{"formula": "Al", "sg": "Fm-3m", "case": "Se on Al's site at the coherent twin boundary on (111)", "xc": "r2SCAN (VASP)", "remark": "this method missed its lab check; the reference site may not be converged; a lower structure may be missing", "Δγ per 1% of sites (dilute random solution estimate) [mJ/m²]": -6.2}